DFT results

We ran GGA-PBEsol on Ag<sub>2</sub>NiPd<sub>3</sub>V<sub>6</sub> in #12 and found that its longitudinal sound speed in the polycrystalline material is 5.779 km s⁻¹, its S-wave velocity of the polycrystalline material is 2.966 km s⁻¹ and its Debye temperature Θ<sub>D</sub> from the average sound velocity is 413.9 K.

When B2 RhY in #221 is calculated with PET-OMat-S (machine-learned potential), the longitudinal sound speed in the polycrystalline material is 4.572 km s⁻¹, the S-wave velocity of the polycrystalline material is 2.352 km s⁻¹ and the Debye temperature Θ<sub>D</sub> from the average sound velocity is 287.9 K.

When TaNb2MoW12 in Fmmm is calculated with GGA-PBEsol, the longitudinal sound speed in the polycrystalline material is 5.204 km s⁻¹, the S-wave velocity of the polycrystalline material is 2.756 km s⁻¹ and the Debye temperature Θ<sub>D</sub> from the average sound velocity is 364.4 K.

When CsCl-type ClH<sub>4</sub>N in #215 is calculated with r²SCAN, the longitudinal sound speed in the polycrystalline material is 5.406 km s⁻¹, the S-wave velocity of the polycrystalline material is 3.040 km s⁻¹ and the Debye temperature Θ<sub>D</sub> from the average sound velocity is 479.6 K. Experimentally, ClH4N (CsCl type, Pm-3m) has a Debye temperature of 268 K (298 K, diffraction, X-ray Debye-Waller factors).

When ordered In<sub>0.1</sub>Ga<sub>0.1</sub>Al<sub>0.8</sub>As<sub>0.4</sub>Sb<sub>0.6</sub> in #6 is calculated with GGA-PBEsol, the longitudinal sound speed in the polycrystalline material is 4.669 km s⁻¹, the S-wave velocity of the polycrystalline material is 2.574 km s⁻¹ and the Debye temperature Θ<sub>D</sub> from the average sound velocity is 284.3 K.

We ran PET-OMat-S (machine-learned potential) on C<sub>3</sub>Ge<sub>3</sub>Si<sub>8</sub>Sn<sub>2</sub> in #6 and found that its longitudinal sound speed in the polycrystalline material is 6.222 km s⁻¹, its S-wave velocity of the polycrystalline material is 3.527 km s⁻¹ and its Debye temperature Θ<sub>D</sub> from the average sound velocity is 443.4 K.

We ran PET-MAD-S 1.6 (machine-learned potential) on InAl2Ga2P3As2 in Cm and found that its longitudinal sound speed in the polycrystalline material is 5.513 km s⁻¹, its S-wave velocity of the polycrystalline material is 3.144 km s⁻¹ and its Debye temperature Θ<sub>D</sub> from the average sound velocity is 369.2 K.

When MoNi<sub>8</sub>V in #83 is calculated with GGA-PBEsol, the longitudinal sound speed in the polycrystalline material is 6.388 km s⁻¹, the S-wave velocity of the polycrystalline material is 3.289 km s⁻¹ and the Debye temperature Θ<sub>D</sub> from the average sound velocity is 493.6 K.

We ran PET-OMat-S (machine-learned potential) on Al<sub>12</sub>Ru in #204 and found that its longitudinal sound speed in the polycrystalline material is 6.852 km s⁻¹, its S-wave velocity of the polycrystalline material is 3.867 km s⁻¹ and its Debye temperature Θ<sub>D</sub> from the average sound velocity is 504.5 K.

When Al<sub>3</sub>AsP<sub>2</sub>S<sub>3</sub>Zn<sub>3</sub> in #8 is calculated with GGA-PBEsol, the longitudinal sound speed in the polycrystalline material is 6.122 km s⁻¹, the S-wave velocity of the polycrystalline material is 3.354 km s⁻¹ and the Debye temperature Θ<sub>D</sub> from the average sound velocity is 408.5 K.

We ran PET-OMat-S (machine-learned potential) on AuGaZr in #216 and found that its longitudinal sound speed in the polycrystalline material is 4.406 km s⁻¹, its S-wave velocity of the polycrystalline material is 2.248 km s⁻¹ and its Debye temperature Θ<sub>D</sub> from the average sound velocity is 272.4 K.

We ran PET-OMat-S (machine-learned potential) on In<sub>2</sub>NY<sub>6</sub> in #225 and found that its longitudinal sound speed in the polycrystalline material is 4.536 km s⁻¹, its S-wave velocity of the polycrystalline material is 2.684 km s⁻¹ and its Debye temperature Θ<sub>D</sub> from the average sound velocity is 300.4 K.

When IrPdTa<sub>10</sub> in #2 is calculated with GGA-PBEsol, the longitudinal sound speed in the polycrystalline material is 4.436 km s⁻¹, the S-wave velocity of the polycrystalline material is 2.190 km s⁻¹ and the Debye temperature Θ<sub>D</sub> from the average sound velocity is 284.5 K.

When Co<sub>7</sub>Ga<sub>3</sub> in #12 is calculated with GGA-PBEsol, the longitudinal sound speed in the polycrystalline material is 5.634 km s⁻¹, the S-wave velocity of the polycrystalline material is 2.672 km s⁻¹ and the Debye temperature Θ<sub>D</sub> from the average sound velocity is 401.1 K.

When CuMn<sub>4</sub>S<sub>8</sub> in #216 is calculated with PET-OMat-S (machine-learned potential) (remark: not the ground state), the longitudinal sound speed in the polycrystalline material is 5.256 km s⁻¹, the S-wave velocity of the polycrystalline material is 2.991 km s⁻¹ and the Debye temperature Θ<sub>D</sub> from the average sound velocity is 382.1 K.

We ran GGA-PBEsol on Na3TeF in Pm-3m and found that its longitudinal sound speed in the polycrystalline material is 4.144 km s⁻¹, its S-wave velocity of the polycrystalline material is 2.478 km s⁻¹ and its Debye temperature Θ<sub>D</sub> from the average sound velocity is 298.7 K.